DFT-r2SCAN gives Mg5TeSe3S in P21 an atomic volume of 27 Å3/atom.
DFT-HSE06 gives rubidium copper selenide (RbCuSe) in P63/mmc an atomic volume of 27 Å3/atom.
DFT-r2SCAN gives intermetallic MgPd5Ag2 in P2/m an atomic volume of 16 Å3/atom.
r²SCAN+rVV10 gives vanadium telluride (V2Te3) in C2/m an atomic volume of 25 Å3/atom.